formula; space group; theory; result
NiPtGe; Pnma, No. 62; r2SCAN; "crystal density 13.33 g/cm3; energy relative to competing phases 30 meV atom⁻¹; atomisation energy per atom 5.08 eV per atom; total DOS at the Fermi energy 0.17 per eV per atom"
NaYHf2O6; Imm2, No. 44; r2SCAN; mean atomic volume 12.8 Å³ per atom